Within r²SCAN, Ce2AgO2S2 (No. 164) is found to have an ε″ (interband, 0.5 eV) of 2.5, an ε″ (interband, 0.75 eV) of 0.58, an ε″ (interband, 1 eV) of 0.46, an ε″ (interband, 1.25 eV) of 0.34, an ε″ (interband, 1.5 eV) of 0.04 and an ε″ (interband, 2 eV) of 0.57. Within r2SCAN+rVV10, SrLa2YSe4 (No. 10) is found to have an ε″ (interband, 3 eV) of 0.83 and an ε″ (interband, 5 eV) of 6.9. Within r²SCAN, Hf4TaN4 (No. 87) is found to have an ε″ (interband, 3 eV) of 12 and an ε″ (interband, 5 eV) of 5.7. Mg2IrCu (No. 225) was studied in r²SCAN, where its ε″ (interband, 0.5 eV) equals 85, its ε″ (interband, 0.75 eV) equals 45, its ε″ (interband, 1 eV) equals 31, its ε″ (interband, 1.25 eV) equals 27, its ε″ (interband, 1.5 eV) equals 18 and its ε″ (interband, 2 eV) equals 14. Within r²SCAN, BaCa2Ag2 (No. 11) is found to have an ε″ (interband, 3 eV) of 4.4 and an ε″ (interband, 5 eV) of 2.6. Within r²SCAN, ScAg7 (No. 225) is found to have an ε″ (interband, 3 eV) of 4.5 and an ε″ (interband, 5 eV) of 6.6. Within r²SCAN, NbCuGe (No. 62) is found to have an ε″ (interband, 0.5 eV) of 73, an ε″ (interband, 0.75 eV) of 50, an ε″ (interband, 1 eV) of 33, an ε″ (interband, 1.25 eV) of 29, an ε″ (interband, 1.5 eV) of 22 and an ε″ (interband, 2 eV) of 21. MgZrMo (No. 129) was studied in r²SCAN, where its ε″ (interband, 0.5 eV) equals 71, its ε″ (interband, 0.75 eV) equals 51, its ε″ (interband, 1 eV) equals 48, its ε″ (interband, 1.25 eV) equals 43, its ε″ (interband, 1.5 eV) equals 26 and its ε″ (interband, 2 eV) equals 23.